Computed values

At the r²SCAN level, Ni substituting for Al at the Σ5 (310)[001] symmetric tilt grain boundary in RuAl with the CsCl structure (substitutional at an Al site 3.2 Å from the GB plane, one solute per 0.84 nm²) (remark: not checked against measurements) shows an E_seg relative to a substitutional site in bulk RuAl (negative if bound) of -0.01 eV.